Calculated properties

crystal, space group, case, method, remark, result, experiment
trigonal CoPt, P-3m1, biaxially strained by -0.5% in the (0001) plane, GGA-PBEsol, doubtful, "magnetocrystalline anisotropy energy (MAE, easy axis positive) 0.122 meV/atom; E_MCA/V (easy axis positive) 1.505 MJ/m³", "unstrained CoPt (L1_0): magnetic anisotropy constant = 4.9 MJ/m³ (298 K, uniaxial constant Ku)"
tetragonal Fe5In4Mn, P4/mmm, -, GGA-PBEsol, doubtful, "magnetocrystalline anisotropy energy (MAE, easy axis positive) -0.084 meV/atom", -
tetragonal FePt4Zn, P4/mmm, biaxially strained by -3% in the (001) plane, GGA-PBEsol, doubtful, "magnetocrystalline anisotropy energy (MAE, easy axis positive) 0.773 meV/atom; E_MCA/V (easy axis positive) 8.987 MJ/m³", -
orthorhombic AlMnPt2, Cmmm, "biaxially strained by +3% in the (010) plane, cell otherwise fixed", GGA-PBEsol, not the ground state; doubtful, "magnetocrystalline anisotropy energy (MAE, easy axis positive) -0.137 meV/atom; E_MCA/V (easy axis positive) -1.458 MJ/m³", -
RhNi4, I4/mmm, +1% biaxial strain in the (001) plane, GGA-PBEsol, "doubtful: differences from other cells or methods may come from unequal k-meshes, smearings or other settings", "magnetocrystalline anisotropy energy (MAE, easy axis positive) 0.009 meV/atom; E_MCA/V (easy axis positive) 0.129 MJ/m³", -
tetragonal FeMnNiPt3, P4mm, 6 GPa, DFT-LDA, not the ground state; doubtful, "magnetocrystalline anisotropy energy (MAE, easy axis positive) 0.194 meV/atom; E_MCA/V (easy axis positive) 2.416 MJ/m³", -
hexagonal BaCo2Si, P6_3/mmc, "biaxially strained by -3.6% in the (0001) plane, cell otherwise fixed", GGA-PBEsol, doubtful, "magnetocrystalline anisotropy energy (MAE, easy axis positive) -0.024 meV/atom", -
cubic Co4IrTa, F-43m, biaxially strained by +1.5% in the (001) plane, GGA-PBEsol, doubtful, "magnetocrystalline anisotropy energy (MAE, easy axis positive) 0.055 meV/atom; E_MCA/V (easy axis positive) 0.735 MJ/m³", -